Computed values

Within PBEsol, delafossite PdCoO2 (R-3m) is found to have a density of states N(E) averaged over approximately EF ± 0.2 eV of 0.168 states/eV per atom and a mean Fermi speed of 5.120 10⁵ m/s. FePb2C6N6 (P-3, no. 147) was studied in HISS (remark: doubtful), where its directionally averaged hole effective mass (harmonic mean) equals 1.553 m0. Within PBEsol, PdSnTeSe3 (P21) is found to have a theoretical electronic band gap of 0.0 eV. C4Se6 (P21/c) was studied in r2SCAN+D3(BJ) (remark: doubtful: it relaxed to a cell whose proportions differ from the given one's by over 8%), where its effective mass of electrons equals 1.34 m0. Ta5Co4Mo (P4/mmm, no. 123) was studied in r2SCAN-L, where its mean atomic volume equals 15 A^3/atom. Within LDA, Cr2Au5Si (Pbam, no. 55) (remark: not the ground state; doubtful: it includes the strain energy of another functional's geometry) is found to have a ΔEf of 0.2 eV/atom. Within SOGGA11, wurtzite zinc selenide (P6_3mc, no. 186) ([11-20] axis strained uniaxially by -3%) is found to have a theoretical electronic band gap of 1.8 eV. In experiments on unstrained ZnSe (wurtzite, P63mc), the band gap is 2.8 eV. Within MACE-MPA-0 (machine-learned potential), V8Au (I4/mmm, no. 139) ([001] axis strained uniaxially by +1%) is found to have a mean atomic volume of 14 A^3/atom.